Calculated properties

clean Mo(110), surface Mo atom (bonded to H and 10 Mo, and to Si of the adsorbate; level with the adsorbate-free surface's top heavy atom; one of 2 alike) beside reacted SiH3 (split into SiH (on Mo) and 2 × H (on Mo)), coverage 0.89 per nm² by r²SCAN ΔSCF on r²SCAN+rVV10 geometries (remark: its lab check passed, but had no case like this; other products may be lower) => Mo 3d5/2 BE (vs. EF, one-point calibration to experiment) 227.70 eV, EB(Mo 3d5/2) − EB(substrate Mo 3d5/2) -0.20 eV, initial-state contribution to the Mo 3d5/2 core-level shift relative to the substrate peak -0.13 eV, Mo 3d5/2 final-state shift vs. the substrate line -0.07 eV